Computed values

According to r²SCAN+rVV10, the reaction GeH3SiH3(g) → GeH2SiH3* + H* (dissociative adsorption) at neighbouring atoms of two dimers in one row (bare Si and bare Si) on otherwise H-covered Si(001)-2×1 (2.36 nm² cell) has a ΔZPE‡ (transition state minus adsorbed state) of -0.02 eV, a zero-point energy correction to the transition-state energy relative to the separated reactants of -0.01 eV, a ZPE correction to the adsorption energy of the unreacted adsorbed state of 0.00 eV and a ZPE contribution to the overall reaction energy, from the separated reactants to the product of 0.05 eV. At the r²SCAN+rVV10 level, the reaction Al(CH3)2* → AlCH3* + CH3* (decomposition of an adsorbed fragment; the group's CH3 moves to a surface Ga atom that is bonded to its site, and its Al atom bonds to a surface Ga atom that is bonded to its site) at two bonded surface atoms (Ga-CH3 and Sb-Al(CH3)2) on otherwise clean GaSb(110) (1.58 nm² cell) (remark: the surface rearranged as it relaxed) shows a ZPE correction to the activation barrier, measured from the start of the path of 0.00 eV and a difference in zero-point energy between products and reactants (products minus reactants) of 0.01 eV. According to r²SCAN+rVV10, the etch step (*N)2(*NH)SiF + HCl(g) → (*N)2SiClF···*NH2 (HCl adding across the Si-N back bond (to *NH)) on OH/NH-terminated β-Si3N4(0001) (6.0 OH/nm², 6.0 NH/nm²) (1.50 nm² surface cell) (remark: the surface is metastable, as it has a lower form) has a ΔZPE‡ (relative to the adsorbed state) of 0.10 eV and a zero-point energy correction to the adsorption energy prior to reaction of 0.06 eV. At the r²SCAN+rVV10 level, the etch step (*Ge)2(*GeH)Ge(OH) + HF(g) + H2O(g) → (*Ge)2GeF(OH) + *GeH2 + H2O(g) (HF breaking the Ge-Ge dimer bond, with H2O as the proton's relay) on Ge(100)-(2×1) surface with one OH and one H per dimer (all OH on the same side of the dimer row) (the Ge atom with initial neighbours O 1.80 Å, Ge 2.44 Å, Ge 2.45 Å, Ge 2.51 Å, cleaving its 2.51 Å bond, 1.28 nm² slab cell) shows a ΔZPE‡ (relative to the adsorbed state) of -0.08 eV, a ZPE correction to the transition-state energy relative to the separated reactants of 0.11 eV, a vibrational zero-point term in the energy of co-adsorption of both unreacted molecules of 0.19 eV and a change in zero-point energy from isolated reactants to isolated products of 0.01 eV. According to r²SCAN+rVV10, the etch step *AlF2 + *O + HF(g) + HF(g) → *AlF2-F + *O-H + HF(g) (HF splitting its H-F bond over AlF2 and O, with a second HF as the proton's relay) on amorphous Al2O3 with 7.2 F per nm² (at a site with one Al that starts bonded to F at 1.65, F at 1.72, O at 1.79 and O at 1.82 Å, 1.11 nm² cell) (remark: one patch of a glass that a learned potential made; one site of one small amorphous model; the surface is metastable, as it has a lower form) has a ΔZPE‡ (relative to the adsorbed state) of 0.01 eV, a ZPE correction to the transition-state energy relative to the separated reactants of 0.15 eV, a vibrational zero-point term in the energy of co-adsorption of both unreacted molecules of 0.14 eV and a change in zero-point energy from isolated reactants to isolated products of 0.12 eV. At the r²SCAN+rVV10 level, the reaction O-AlMeCl* + H2O → O-AlCl(OH)* + CH4 (co-reactant's ligand exchange; following O-H* + AlMe2Cl → O-AlMeCl* + CH4; the grafted Al is bonded to two O and one OH of the surface) on hydroxylated monoclinic ZrO2(001), with 7.5 bridging OH per nm² (1.07 nm² cell) shows a zero-point correction to the barrier height measured from the adsorbed reactants of -0.12 eV, a zero-point energy correction to the transition-state energy relative to the separated reactants of 0.00 eV, a ZPE correction to the pre-reaction adsorption energy of 0.12 eV and a zero-point vibrational energy (ZPVE) correction to the energy of reaction, from separated reactants to separated products of 0.06 eV. According to r²SCAN+rVV10, the etch step (*O)2SiF2 + Cl2(g) → (*O)SiClF2 + *OCl (Cl2 breaking the Si-O back bond) on α-quartz SiO2(0001) with 9.7 F per nm² (1.44 nm² cell) has a zero-point energy correction to the activation barrier, relative to the adsorbed state of -0.01 eV, a zero-point energy correction to the transition-state energy, relative to the separated reactants of 0.00 eV, a ZPE correction to the adsorption energy before reaction of 0.02 eV and a ZPE(product) − ZPE(separated reactants) of 0.01 eV. At the r²SCAN+rVV10 level, the reaction In(CH3)3(g) + NH2* → NH(In(CH3)2)* + CH4(g) (exchange with a surface group; the two bonds swap partners) at a surface Al atom on H/AlN(0001), with the reaction site excluded from the H coverage (75% H coverage of the top-layer atoms, H bonded to a neighbouring Al, lateral cell area 1.00 nm²) (remark: other bonds change too; the surface rearranged as it relaxed) shows a ZPE correction to the activation barrier, measured from the start of the path of -0.15 eV, a zero-point energy correction to the transition-state energy relative to the separated reactants of -0.08 eV and a zero-point correction to ΔE_rxn, from the separated reactants to the separated products of 0.01 eV. According to r²SCAN+rVV10, the reaction O-H* + AlMe2(OiPr) → O-AlMe(OiPr)* + CH4 (first ligand exchange) on hydroxylated wz-ZnO(10-10) surface bearing 3.0 terminal and 3.0 bridging OH plus 3.0 H2O per nm² (1.34 nm² surface cell) has a ΔZPE‡ (transition state minus adsorbed state) of -0.11 eV, a zero-point energy correction to the transition-state energy relative to the separated reactants of -0.05 eV, a ZPE correction to the adsorption energy of the unreacted adsorbed state of 0.06 eV and a zero-point correction to ΔE_rxn, from the separated reactants to the separated products of -0.01 eV. According to r²SCAN+rVV10, the reaction O-H* + Ga(acac)3 → O-Ga(acac)2* + Hacac (first ligand exchange) on hydroxylated β-Ga2O3 substrate, (010) face, OH site density 5.8 nm^-2 (terminal) and 5.8 nm^-2 (bridging) (1.37 nm² surface cell) has a ΔZPE‡ (transition state minus adsorbed state) of -0.02 eV, a zero-point energy correction to the transition-state energy relative to the separated reactants of -0.02 eV and a zero-point correction to ΔE_rxn, from the separated reactants to the separated products of -0.02 eV. According to r²SCAN+rVV10, the ligand transfer F* + TiCl4 → Cl* + TiFCl3, which hands Cl to a top Ga atom (originally bonded to 3 N and 3 F) on GaN(0001), with three F for every four top Ga atoms (1.40 nm² cell) (remark: other bonds change too; the polar slab has an unscreened field; the saddle may be that of another motion) has a zero-point energy correction to the activation barrier, relative to the adsorbed state of 0.01 eV and a zero-point energy correction to the transition-state energy, relative to the separated reactants of 0.04 eV. According to r²SCAN+rVV10, the etch step (*C)3CH + H(g) → (*C)2CH2 + *C• (H• breaking the C-C back bond) on H-covered diamond(111) at 1 monolayer (H : top C = 1:1) (0.88 nm² surface cell) has a ΔZPE‡ (relative to the adsorbed state) of 0.06 eV, a ZPE correction to the transition-state energy relative to the separated reactants of 0.08 eV, a zero-point energy correction to the adsorption energy prior to reaction of 0.01 eV and a ZPE(product) − ZPE(separated reactants) of 0.29 eV. According to r²SCAN+rVV10, the reaction O-Zr(C5H5)(NMe2)2* + H2O → O-Zr(C5H5)(NMe2)(OH)* + HNMe2 (co-reactant's ligand exchange; following O-H* + ZrCp(NMe2)3 → O-Zr(C5H5)(NMe2)2* + HNMe2; the grafted Zr is bonded to two O of the surface) on amorphous InGaZnO4 with 6.9 OH per nm² (1.16 nm² cell) (remark: one patch of a glass that a learned potential made; the saddle may be that of another motion) has a ΔZPE‡ (transition state minus adsorbed state) of -0.05 eV and a zero-point energy correction to the transition-state energy relative to the separated reactants of 0.07 eV. According to r²SCAN+rVV10, the etch step *TiF + *O + HF(g) + HF(g) → *TiF-F + *O-H + HF(g) (HF splitting its H-F bond over TiF and O, with a second HF as the proton's relay) on fluorinated anatase TiO2(001) with 4.7 terminal F per nm² (1.28 nm² surface cell) (remark: the saddle covers only a later part of the step) has a zero-point energy correction to the activation barrier, relative to the adsorbed state of 0.04 eV and a zero-point energy correction to the transition-state energy, relative to the separated reactants of 0.15 eV. At the r²SCAN+rVV10 level, the reaction Ga(C2H5)3(g) → Ga(C2H5)2* + C2H5* (dissociative adsorption; Ga(C2H5)2 goes to the N rest atom and C2H5 to the In adatom) at an adatom and the nearest rest atom (bare In and bare N) on clean InN(000-1)-(2×2) with In adatoms (1.30 nm² surface cell) shows a ΔZPE‡ (transition state minus adsorbed state) of -0.02 eV, a zero-point energy correction to the transition-state energy relative to the separated reactants of -0.04 eV, a ZPE correction to the adsorption energy of the unreacted adsorbed state of -0.02 eV and a ZPE contribution to the overall reaction energy, from the separated reactants to the product of 0.01 eV. At the r²SCAN+rVV10 level, the etch step *LaBr2 + HBr(g) → *LaBr2-Br + H (on 1 O), where Br is shared with La (HBr splitting its H-Br bond; once the site has reacted with 2 HBr) on bare hexagonal La2O3(0001) (1.20 nm² cell) (remark: the saddle may be that of another motion) shows a ΔZPE‡ (relative to the adsorbed state) of -0.02 eV and a ZPE correction to the transition-state energy relative to the separated reactants of 0.02 eV. At the r²SCAN+rVV10 level, the reaction O-H* + WF6 → O-WF5* + HF (first ligand exchange) on GaAs(110) with OH on every surface Ga and H on every surface As, one per atom (1.35 nm² surface cell) shows a ΔZPE‡ (transition state minus adsorbed state) of -0.11 eV, a zero-point energy correction to the transition-state energy relative to the separated reactants of -0.03 eV, a ZPE correction to the adsorption energy of the unreacted adsorbed state of 0.08 eV and a zero-point correction to ΔE_rxn, from the separated reactants to the separated products of -0.05 eV. According to r²SCAN+rVV10, the etch step *InF2 + HF(g) → *InF2-F + H (on 1 O), where F is shared with In and In (HF splitting its H-F bond; once the site has reacted with 2 HF) on clean bixbyite In2O3(111) surface (1.78 nm² surface cell) has a ΔZPE‡ (relative to the adsorbed state) of 0.06 eV, a ZPE correction to the transition-state energy relative to the separated reactants of 0.10 eV, a zero-point energy correction to the adsorption energy prior to reaction of 0.04 eV and a ZPE(product) − ZPE(separated reactants) of 0.10 eV. According to r²SCAN+rVV10, the etch step *GaCl + HCl(g) → *GaCl-Cl + H (on 1 As), where Cl is shared with In (HCl splitting its H-Cl bond; once the site has reacted with 1 HCl) on clean In0.5Ga0.5As(110) surface (1.46 nm² surface cell) (remark: the alloy is an ordered stand-in; the molecule first splits at other atoms) has a zero-point correction to the activation barrier (from an intermediate) of -0.01 eV and a ZPE correction to the transition-state energy relative to the separated reactants of 0.03 eV.